Task: estimate the DFT-r2SCAN result for a neutral Cr-on-V antisite in VCr3 (P4/mmm) (32-atom cell).
Answer: density of states within about 0.4 eV of the Fermi level 0.564 states/eV per atom

Task: estimate the DFT-r2SCAN result for a neutral Ir-on-V antisite in Y2VIr3 (R-3m) (24-atom cell).
Answer: density of states within about 0.4 eV of the Fermi level 0.632 states/eV per atom

Task: estimate the DFT-HSE06 result for Co substituting for Fe in Nb2V3Fe (R-3m) (1 in 4).
Answer: density of states within about 0.4 eV of the Fermi level 0.612 states/eV per atom

Task: estimate the r2SCAN+SOC result for tetragonal Ga4AgAu3Ba2 (P-4m2, tetragonal).
Answer: density of states within about 0.4 eV of the Fermi level 0.508 states/eV per atom

Task: estimate the rev-vdW-DF2 result for V_{Se} (q = 0) (site 4 of 5) in triclinic TaZr2Se5Te (P1, triclinic) (supercell of 36 atoms).
Answer: density of states within about 0.4 eV of the Fermi level 0.391 states/eV per atom

Task: estimate the r2SCAN+D3(BJ) result for Cu_{Pt} (q = 0) in tetragonal Cu5Pt2Rh (I4/mmm, tetragonal) (supercell of 32 atoms).
Answer: density of states within about 0.4 eV of the Fermi level 0.744 states/eV per atom

Q: What does GAM give for trigonal AlW4NbN6 (P3m1, trigonal)?
A: The density of states within about 0.4 eV of the Fermi level is 0.617 states/eV per atom.

Q: What does DFT-HSE06 give for tetragonal AuAgYMg (I4/mmm, tetragonal)?
A: The density of states within about 0.4 eV of the Fermi level is 0.438 states/eV per atom and the highest zone-centre vibration of the computed cell is 213.1 cm⁻¹.

Task: estimate the DFT-HSE06 result for Fe_{Ru} in tetragonal RuNiBaGe2 (I-4m2, tetragonal) (1 out of 5).
Answer: density of states within about 0.4 eV of the Fermi level 0.251 states/eV per atom

Q: What does rev-vdW-DF2 give for As_{Ge} in rhombohedral Ni3PtGeSi3 (R3, rhombohedral) (1 out of 4) (remark: doubtful: the average over energy may be far from the value at the Fermi level itself, and can even change the other way)?
A: The density of states within about 0.4 eV of the Fermi level is 0.410 states/eV per atom.

Task: estimate the SCAN+rVV10 result for V_{Rh} (q = 0) in cubic Rh4LaMg (F-43m, cubic) (supercell of 24 atoms).
Answer: density of states within about 0.4 eV of the Fermi level 0.847 states/eV per atom

Q: What does r2SCAN+SOC give for v_{W} (q = 0) (site 2 of 3) in hexagonal W5VN6 (P-6m2, hexagonal) (supercell of 48 atoms)?
A: The density of states within about 0.4 eV of the Fermi level is 0.388 states/eV per atom.

Task: estimate the DFT-PBEsol result for V_{Zr} (q = 0) in tetragonal InIr2Zr (P4/mmm, tetragonal) (supercell of 32 atoms).
Answer: density of states within about 0.4 eV of the Fermi level 0.355 states/eV per atom

Task: estimate the HSEsol result for the (010) surface of Lu2Pt (Pnma) (4.6 Å film).
Answer: density of states within about 0.4 eV of the Fermi level 0.441 states/eV per atom

Task: estimate the DFT-PBEsol result for Cl substituting for O in AgCd2GaO4 (I-42m) (1 in 16).
Answer: density of states within about 0.4 eV of the Fermi level 0.053 states/eV per atom

Q: What does DFT-HSE06 give for trigonal Ta2ScK3O9 (P-3m1, trigonal)?
A: The density of states within about 0.4 eV of the Fermi level is 0.450 states/eV per atom.